First-principles data

1. amorphous InGaZnO4 with 6.9 OH per nm², reaction O-H* + Hf(NMe2)4 → O-Hf(NMe2)3* + HNMe2 (Hf(NMe2)4 = tetrakis(dimethylamido)hafnium) at a full inhibitor layer of butanethiol (bound by BuSH + OH* → C4H9S* + H2O; 5.2 per nm²), 1.16 nm² cell, gas at 10 Pa: transition-state theory on r2SCAN+rVV10 (remark: not checked against measurements; from a constrained structure, not a true saddle; one patch of a glass that a learned potential made; the final products' energy is unknown; the slab has a lower form; with estimated vibrations) base-10 logarithm of the per-site net rate in s⁻¹ at 150 °C, assuming no competing reactions -57.2, base-10 logarithm of the per-site net rate in s⁻¹ at 250 °C, assuming no competing reactions -47.4, base-10 logarithm of the per-site net rate in s⁻¹ at 350 °C, assuming no competing reactions -40.7
2. (101)-oriented α-cristobalite SiO2 with a single-silanol surface concentration of 4.9 × 10¹⁴ cm⁻², Mo atom (in C5MoO5; bonded to 5 C, and to O of the surface) of the adsorbed product of the step Mo(CO)6 → Mo(CO)5* + CO, adsorption density 0.61 nm⁻²: HSE06 ΔSCF on r2SCAN+rVV10 geometries (remark: not checked against measurements; the product may have lower forms; less sure for a transition metal in a compound) core-level Mo 3d5/2 binding-energy shift (relative to Mo bonded to 6 C in gaseous hexacarbonylmolybdenum) -0.97 eV
3. β-Si3N4(0001) with 6.0 NH2/nm² and 6.0 NH/nm², band of the symmetric C-H stretch of CH3 bonded to Si (one mode per cell) at the reacting site after the step N-H* + SiMe2(NMe2)2 → N-SiMe(NMe2)2* + CH4, 1.5 nm² supercell: DFT (PBEsol) (remark: the product may have lower forms) average length of the bonds undergoing the stretching vibration 1.104 angstrom
4. dissociative attachment of an electron to an isolated Au(OH) molecule yielding OH⁻ and atomic Au: PBE0-D3(BJ)//ωB97X-D3(BJ) (remark: not checked against measurements) thermochemical threshold at 0 K 0.67 eV
5. a-HfO2 with a surface OH coverage of 6.7 per nm², reaction O-[C3H9Si]* + HfCp(NMe2)3 → O-Hf(C5H5)(NMe2)2* + [C3H9Si]NMe2 (HfCp(NMe2)3 = (cyclopentadienyl)tris(dimethylamido)hafnium) at a full inhibitor layer of (dimethylamino)trimethylsilane (bound by SiMe3(NMe2) + H* → SiC3H9* + C2H7N; 2.5 per nm²), less one molecule per cell,, supercell area 1.19 nm², p_gas = 10 Pa: transition-state theory on r2SCAN+rVV10 (remark: not checked against measurements; from a constrained structure, not a true saddle; one patch of a glass that a learned potential made; the true top may be higher; with estimated vibrations) log10(ν / s⁻¹) of the reaction out of the adsorbed state at 250 °C 10.3, log10 of the first-order rate constant for reaction of the adsorbed species, in s⁻¹, at 250 °C -7.6
6. amorphous hydrogenated silicon carbonitride (a-SiCN:H) containing 39 at.% hydrogen (Si36N22C28H54 model), one CO2 molecule: transition-state theory on PBE0-D3(BJ) on r2SCAN+rVV10 geometries (remark: not checked against measurements; the glass is a bond-switching model; may hold only below about 10^4 Pa; for the intact gas, which may also react with the glass; uncertain by an order of magnitude or more; a real film may be far more permeable; in some cells the top is approximate, as no saddle converged) 5-cell median of log₁₀ permeability at 25 °C in the dilute limit, with permeability in mol·m/(m²·s·Pa) -19.9
7. Ru(CO)4 on H-precovered Ru(0001) (9.8 H/nm²), 1.02 nm² surface supercell: rev-vdW-DF2 (remark: it may split as it lands) shortest ruthenium-ruthenium bond from adsorbate to surface 2.61 angstrom, shortest C–Ru bond length between adsorbate and surface 2.06 angstrom, shortest O–Ru bond length between adsorbate and surface 2.39 angstrom, r_max(Ru–C), adsorbate-internal bonds 2.10 angstrom, r_max(C–O), adsorbate-internal bonds 1.21 angstrom
8. reaction Ta(N(CH3)2)2(NH3)* → Ta(N(CH3)2)(NH3)* + N(CH3)2* on N-terminated ε-TaN(10-11): harmonic transition-state theory on optB88-vdW//rev-vdW-DF2 (remark: the same calculation in rev-vdW-DF2 missed its lab check on barriers; close to its periodic image, so may depend on the cell's size) log10 of the forward rate constant in s⁻¹ at 200 °C 5.7, log10 of the forward rate constant in s⁻¹ at 300 °C 7.1, log10 of the forward rate constant in s⁻¹ at 400 °C 8.1, log10 of the reverse rate constant in s⁻¹ at 300 °C, per site at unit coverages 4.4
9. atomic hydrogen adsorbate on unpassivated NiAl(110), 1.08/nm² coverage: RPBE (remark: the same calculation in r2SCAN+rVV10 missed its lab check) electronic adsorption energy ΔE_ads, exothermic negative -2.48 eV, adsorption energy using one-half the total energy of free H2 as the zero -0.19 eV
10. interstitial Ga in phosphosilicate glass, one P to every eight Si, defect charge +3, energetically preferred site of each cell, arithmetic mean over cells: r2SCAN meta-GGA (remark: the glass is a bond-switching model) QB(Ga) 2.05 e, M_tot 0 Bohr magnetons
11. H interstitial in amorphous In-Ga-Zn-O (In:Ga:Zn = 1:3:6), 154-atom supercell, sample 1: DD-PBE0 (remark: a learned potential made the glass; not checked against measurements) Ec − E(+1/-1) between the ground-state sites of the two charge states (q = -1: hydride only) 0.09 eV, trap depth below EC of the (+1/-1) level, with the energetically preferred site taken for each charge 0.22 eV
12. free-standing (010) slab of antipolar orthorhombic (Pbca) ZrO2 with 2 cation layers, indexing cell: 10.1 × 5.3 × 5.1 Å, adsorbates: none: r2SCAN+rVV10 (remark: not checked against measurements; the film left that phase as it relaxed, and what it became depends on the search) ⟨M–O⟩ bond length of 2-coordinated surface O atoms 1.96 angstrom, average Bader charge of 2-fold coordinated surface O -1.21 e, ⟨M–O⟩ bond length of 4-coordinated surface O atoms 2.19 angstrom, average Bader charge of 4-fold coordinated surface O -1.37 e
13. tetragonal Hf0.5Zr0.5O2 (P42/nmc) with cation sites 6.25% occupied by Y and O sites 1.56% vacant for compensation and 3.12% vacant uncompensated, stress-free, Hf15Zr15Y2O61 SQS supercell, one configuration: DFT (PBEsol) (remark: not checked against measurements) shortest lattice parameter of the pseudocubic cell 5.072 angstrom, middle pseudocubic lattice parameter 5.074 angstrom, longest pseudocubic lattice constant 5.147 angstrom
14. interfacial Pt in the Cu(111)/bcc-Ta(110) coincidence-lattice supercell, areal solute density 1/0.78 nm⁻², commensurate 14:10 surface cells, θ = 10.2°, ε(Ta) = 3.1%, -2.7%: RPBE (remark: the same calculation in r2SCAN missed its lab check; an idealized interface, with no sites tried inside the Ta; the conductor would break within itself first) solute-induced change in the work of separation per solute atom in the Rice-Wang model, solute on the Cu side after fracture (negative = embrittling) 0.60 eV
15. wurtzite GaN co-doped with Mg (25% of cation sites) and Zr (25% of cation sites), stress-free, Ga24Mg12Zr12N48 SQS supercell, one configuration: r2SCAN+rVV10 (remark: not checked against measurements) √(C33^D/ρ) 6.64 km s⁻¹
16. the reaction AlHBr2* → AlHBr* + Br* on W(110): RPBE//rev-vdW-DF2 (remark: the saddle is mainly another motion than the bond's breaking; the top lies below the separated reactants or products) forward barrier Ea,fwd, referenced to the adsorbed reactant -0.09 eV, ETS relative to the gas-phase reactant -2.12 eV